Q: What does rev-vdW-DF2 give for c-C5H5(a) + O(a) → c-[CCHCHCHCH](a) + OH(a) on Co(0001)?
A: The d$_{TS}$(C-H), breaking bond is 1.54 Å, the forming H-O bond distance at the TS is 1.16 Å, the magnitude of the imaginary vibrational wavenumber at the saddle point, slab kept rigid is 1122 cm-1, the net Bader charge on the adsorbate in the activated complex is -1.30 e and the ΔZPE‡ (forward) is -0.15 eV.

Q: What does RPBE at r²SCAN's lattice give for a nitrogen-for-oxygen substitution next to an aluminum-for-gallium substitution ($\mathrm{N_{O}}$–$\mathrm{Al_{Ga}}$) in IGZO (P2/m, #10) (Ga and Zn ordered in rows, charge +2, C1 but nearly Cs symmetry, local vibrational mode: the 3rd highest of 4 found about its light atoms, shared by the defect's Al and N) (remark: its lab check passed, but had no case like this; the defect has a further local mode, which wasn't calculated)?
A: The harmonic vibrational frequency is 785 cm-1.

Q: What does PBE0-D3(BJ) give for the gas-phase reaction Rh(iPr-amd)(cod) → Rh(iPr-amd) + cod (cod: 1,5-cyclooctadiene, iPr-amd: N,N'-diisopropylacetamidinato)?
A: The shortest Rh-C separation between the reactant's central atom and its leaving ligand is 2.096 Å, the r$_{max}$(Rh–C), leaving ligand, reactant is 2.124 Å, the sum of Wiberg-Mayer bond orders to the leaving ligand is 1.99, the atoms-in-molecules (AIM) charge on the leaving ligand in the reactant is -0.15 e and the electronic bond dissociation energy without fragment relaxation is 477 kJ mol⁻¹.

Q: What does HSEsol give for a zinc-for-germanium substitution ($\mathrm{Zn_{Ge}}$) in rutile germania (most stable configuration of each charge state) (remark: not checked against measurements)?
A: The relaxation volume in charge state 0 is 7.7 Å3.

Task: estimate the HSE06 hybrid DFT result for a vacancy of Si in zinc-blende SiGe (F-43m) (an ordered alloy, in its lowest form at each charge) (remark: it may have changed its form; a charge isn't stable at this strain; not checked against measurements).
Answer: formation energy relative to the unstrained crystal at -2% biaxial strain in the (001) plane, most stable orientation, defect charge +1, Fermi energy at the valence band edge -294 meV

Task: estimate the rev-vdW-DF2 on r²SCAN+rVV10 geometries result for the reaction Si-Si + HCl → Si-Cl + H-Si of one molecule with one Si-Si bond in hydrogenated amorphous silicon carbide (a-SiC:H, 42 at.% H, Si$_{40}$C$_{44}$H$_{60}$ cell) (attack on one representative Si center with 1 H, 2 C and 1 Si neighbors, breaking its 2.39 Å bond to Si with 2 C and 2 Si neighbors at 95°, 115° and 130° to that bond) (remark: not checked against measurements; the glass is a bond-switching model).
Answer: ΔE(free molecule + empty glass → pre-reaction complex) 0.41 eV

Q: What does HSE06 hybrid DFT give for Fe on Ti's site in rutile TiO2 (P42/mnm) (charge +2, spin 2, about Cs symmetry, nucleus: Fe with 6 O at 1.76 to 1.91 Å, part of the defect and with the most spin)?
A: The Voronoi spin population of the atom is 2.540 electrons, the PAW-sphere s spin population of the atom is 0.008 electrons, the PAW-sphere p spin population of the atom is 0.015 electrons and the d-projected spin magnetization within the atom's PAW sphere is 2.492 electrons.

Task: estimate the DFT (PBEsol) result for polar orthorhombic (Pca21) HfO$_{2}$ with La on 3.12% of the cation sites and F on 1.56% of the anion sites (mechanically free, single Hf$_{31}$LaO$_{63}$F SQS, monodomain, long axis as 1, polarization as 3, sign of P taken from the fluorite reference) (remark: not checked against measurements).
Answer: elastic stiffness coefficient c11 (Voigt notation) 379 GPa, elastic stiffness coefficient c22 (Voigt notation) 388 GPa, elastic stiffness coefficient c33 (Voigt notation) 375 GPa, elastic stiffness coefficient c23 (Voigt notation) 131 GPa, elastic stiffness coefficient c13 (Voigt notation) 116 GPa and elastic stiffness coefficient c12 (Voigt notation) 151 GPa

Q: What does rev-vdW-DF2 give for O2 adsorbed on Ru(0001) precovered with 1.3 (Cp) per nm² (1.59 nm² cell) (remark: an adsorbed state may be short-lived; it may split as it lands)?
A: The net charge of the adsorbed species by Bader analysis is -0.94 e, the change in work function due to adsorption is 0.15 eV and the highest adsorbate normal-mode frequency (harmonic approximation) is 570 cm-1.

Task: estimate the r2SCAN meta-GGA result for the oxygen self-interstitial next to a carbon-for-silicon substitution ($\mathrm{O_{i}}$–$\mathrm{C_{Si}}$) in alpha-quartz silicon dioxide (P3$_{2}$21, #154) (charge 0, C1 symmetry, local vibrational mode: the 4th highest of 5, in a phonon gap).
Answer: mode kinetic energy fraction on O at 1.39 Å from the defect's C 0.03

Q: What does a collision-limit estimate on CCSD(T)//PBE0-D3(BJ) give for the gas-phase reaction Si(NMe2)2(OiPr)2 → Si(NMe2)(OiPr)2 + NMe2 (remark: not checked against measurements)?
A: The upper-limit estimate of log10(k$_{∞}$ / s⁻¹) at T = 200 °C is -26.9, the upper-limit estimate of log10(k$_{∞}$ / s⁻¹) at T = 300 °C is -18.6 and the upper-limit estimate of log10(k$_{∞}$ / s⁻¹) at T = 400 °C is -12.7.

Q: What does ωB97X-D3(BJ) give for the gas-phase reaction SiCl3(CH2CH2CH3) + SiH(NH2)3 → SiHCl2(CH2CH2CH3) + SiCl(NH2)3 (second reactant: a molecular model of a hydride on nitride; surface modeled: silicon nitride)?
A: The length of the first reactant's silicon–chlorine bond undergoing reaction is 2.04 Å, the Mayer bond index for the Si-Cl bond that reacts in the first reactant is 1.20, the Hirshfeld partial charge on the Si atom of the first reactant is 0.36 e, the d(Si–H) of the reacting bond in the second reactant is 1.49 Å, the BO_Mayer(Si–H) of the reacting bond in reactant 2 is 0.95 and the Hirshfeld charge at the Si center of the second reactant is 0.42 e.

Q: What does a collision-limit estimate on CCSD(T)//PBE0-D3(BJ) give for the gas-phase reaction AlH2(NMe2) → AlH(NMe2) + H (remark: not checked against measurements)?
A: The upper-limit estimate of log10(k$_{∞}$ / s⁻¹) at T = 200 °C is -22.8, the upper-limit estimate of log10(k$_{∞}$ / s⁻¹) at T = 300 °C is -15.8 and the upper-limit estimate of log10(k$_{∞}$ / s⁻¹) at T = 400 °C is -10.9.

Q: What does rev-vdW-DF2 give for the reaction cyclo[CH(SiCl)CHCHCHCH]* → cyclo[CH(Si)CHCHCHCH]* + Cl* on Ni/Si-terminated NiSi(010) (axes b < a < c) (remark: this method missed its lab check)?
A: The E$_{TS}$ − E$_{IS}$, with the adsorbed reactant as initial state is 0.43 eV.

Task: estimate the PBE0-D3(BJ)/SMD//B3LYP-D4 result for the aqueous cleavage of the Ge-Si bond of Ge(SiH3)(OH)2-SiH3 (a cluster model of SiGe) by water (3 further explicit waters, in pure water, associative path) (remark: this method missed its lab check).
Answer: ΔG of the reactant complex vs. separated reactants (25 °C) 4.4 kJ mol⁻¹, Gibbs free energy at 25 °C of adduct intermediate Int1 referenced to the infinitely separated reactants 97.3 kJ mol⁻¹, ΔG‡(TS2) with respect to the separated reactants for Ge–Si bond scission at 25 °C 151.4 kJ mol⁻¹, Gibbs energy of the 2nd intermediate with respect to the infinitely separated reactants at 25 °C (bond ruptured, new group attached to the centre) 144.1 kJ mol⁻¹ and Gibbs free energy change from the separated reactants to the product complex at 25 °C 0.3 kJ mol⁻¹

Q: What does RPBE//rev-vdW-DF2 give for SiIN(C(CH$_{3}$)(NCH$_{3}$))(CH$_{3}$)* → Me-amd* + SiI* on the Co/Si-terminated CoSi(100) surface (Me-amd: N,N'-dimethylacetamidinate) (remark: an adsorbate has partly split; close to its periodic image, so may depend on the cell's size)?
A: The E$_{TS}$ − E$_{IS}$, with the adsorbed reactant as initial state is 0.31 eV.

Q: What does HSE06 hybrid DFT give for a fluorine-for-oxygen substitution next to a copper-for-zinc substitution ($\mathrm{F_{O}}$–$\mathrm{Cu_{Zn}}$) in zinc(II) oxide (charge +1, spin 1/2, about Cs symmetry, nucleus: O with 1 Cu at 1.87 Å and 3 Zn at 1.97 to 2.01 Å, 1.87 Å from the atom with the most spin, mean of 2 alike)?
A: The PAW-sphere p spin population of the atom is 0.053 electrons.

Task: estimate the rev-vdW-DF2 result for Hf(NH) on the Hf/N-terminated (100) surface of HfN (remark: this method missed its lab check; the program warned about an electronic state).
Answer: formation energy E$_{f}$ with respect to solid hafnium and gaseous NH$_{3}$ and H$_{2}$ 0.01 eV

Q: What does r2SCAN meta-GGA give for silicon carbide (P6$_{3}$mc, #186) (4H, uniaxial compressive stress along [2$\bar{1}$$\bar{1}$0])?
A: The lowest phonon frequency at 12% compressive strain (small-supercell wavevectors, translational modes excluded, negative if imaginary) is 5.47 THz and the lowest phonon frequency at 16% compressive strain (small-supercell wavevectors, translational modes excluded, negative if imaginary) is 5.16 THz.

Q: What does r²SCAN+rVV10 give for hexafluorobutadiene adsorbed on amorphous Si3N4 with 4.3 NH2 and 4.3 NH per nm² (coverage 0.86 per nm², reacted: split into C4F5 (on N) and F (on Si), 1 C-F bond opened) (remark: not checked against measurements; one small patch, and a learned potential made the glass; the surface is metastable, as it has a lower form; other products may be lower)?
A: The energy change on reactive adsorption of the gas-phase molecule (negative if exothermic) is -2.63 eV.

Q: What does r²SCAN-D4//PBE0-D3(BJ) give for the gas-phase reaction Si(NMe2)(OH)3 → Si(OH)3 + NMe2 (remark: not checked against measurements)?
A: The reaction enthalpy for bond cleavage at 298 K is 387.9 kJ mol⁻¹.

Q: What does r2SCAN meta-GGA give for an O atom (bonded to 1 In, 1 Ga and 2 Zn at 1.87 to 2.25 Å) in amorphous indium gallium zinc oxide with an atomic ratio of In:Ga:Zn = 2:2:1 (melt-quench model no. 6, without defects) (remark: such values missed their lab check; a learned potential made the glass)?
A: The C_Q (e²qQ/h) of ¹⁷O is -2.68 MHz and the EFG asymmetry parameter η is 0.74.

Q: What does r²SCAN+rVV10 give for polar orthorhombic (Pca21) HfO$_{2}$ with Ta on 3.12% of the cation sites and N on 1.56% of the anion sites (zero external stress, single Hf$_{31}$TaO$_{63}$N SQS cell, concerted ferroelectric switching by O migration across the cation layers via Pbcm) (remark: not checked against measurements)?
A: The transition-state energy for polarization switching, relative to the initial polar state is 162.5 meV per formula unit, the end-point energy difference of the switching path (final minus initial) at fixed dopant arrangement is 3.2 meV per formula unit and the P$_{s}$ along c (ΔP/2) is 67.9 μC cm⁻².

Q: What does r²SCAN ΔSCF on HSE06 geometries give for the mean line of the regular Al atoms inside the Al0.25Ga0.75N in a stack of epitaxial Al$_{0.25}$Ga$_{0.75}$N on GaN(0001) with no misfit strain relaxation (remark: one small model of the interface; the alloy is an ordered stand-in)?
A: The binding energy E$_{b}$ of aluminum 2p electrons from the top of the GaN valence band, anchored to one experimental line is 72.12 eV.

Q: What does LAK + Landauer transport give for hcp Zr (11$\bar{2}$2)[1$\bar{1}$00] symmetric tilt boundary (remark: the same calculation in r2SCAN missed its lab check; a lower structure may exist)?
A: The Sharvin-corrected specific resistance is 3.63 fΩ m², the average reflection probability R is 64.3 % and the conductance per area from the Landauer formula is 0.1770 ×10¹⁵ S/m².

Q: What does HISS give for an O vacancy holding two H in amorphous In-Ga oxide (In:Ga = 1:2) (remark: a learned potential made the glass; not checked against measurements)?
A: The standard deviation over sites of the lowest single-hop migration barrier for H moving between metal atoms, charge state 0 is 0.48 eV.

Task: estimate the ωB97M-V/SMD//B3LYP-D4 result for the transition state in the aqueous oxidation of the Si-Si bond of Si(BH3⁻)(SiH3)(OH)-SiH3 (a cluster model of silicon with boron) by peracetic acid (3 further explicit waters, etchant at 1 mol/L, one-step oxidation; at this point: 2 Si-O bonds form, Si-Si breaks, O-O breaks and 5 H transfers).
Answer: Wiberg index of the scissile Si–Si bond to the leaving group 0.77, IAO-derived charge of the silicon center 0.70 e, net atomic charge of the leaving Si from IAO population analysis 0.38 e and Si-O WBO (bond being formed) 0.08

Task: estimate the r²SCAN with semicore states result for a Ga atom (bonded to 4 O at 1.83 to 1.86 Å) (the lower in coupling of 2 such) in amorphous Ga-Zn oxide (Ga:Zn = 5:1) (defect-free, quenched sample 2) (remark: such values missed their lab check; a learned potential made the glass).
Answer: C_Q(⁷¹Ga) 10.5 MHz

Task: estimate the r²SCAN+rVV10 result for the reaction Hf(OiPr)4 → C12H27HfO4* + H* (by C-H scission; Hf(OiPr)4 = tetraisopropoxohafnium) on clean (110) facet of Mo (surface cell area 1.54 nm²).
Answer: C–H separation at the saddle point for the bond that breaks 1.52 Å, lower limit of the transition-state imaginary frequency 1102 cm-1 and ZPE(TS) − ZPE(separated reactants) -0.23 eV

Task: estimate the B2GP-PLYP-D3(BJ)//ωB97X-D3(BJ) result for the gas-phase dissociative ionization e⁻ + IrCl2(NH2) → IrCl2⁺ + NH2 + 2 e⁻ (remark: not checked against measurements).
Answer: thermochemical threshold E$_{th}$(0 K) 12.74 eV

Task: estimate the ωB97M-V/SMD//B3LYP-D4 result for the third transition state in the aqueous oxidation of the In-As bond of In(OH)2(H2O)-AsH2 (a cluster model of InAs) by H2O2 with H3O⁺ (3 further explicit waters, etchant at 1 mol/L, its parts already together, multistep oxidation; at this point: In-O forms).
Answer: WBI(In–As_leaving) 0.54, IAO-derived charge of the indium center 1.47 e, net atomic charge of the leaving As from IAO population analysis 0.78 e and In-O WBO (bond being formed) 0.08

Q: What does CCSD(T)//ωB97X-D3(BJ) give for the gas-phase electron-impact dissociative ionization ZnCl + e⁻ → Cl⁺ + Zn + 2e⁻ (remark: not checked against measurements)?
A: The thermochemical threshold E$_{th}$(0 K) is 15.01 eV.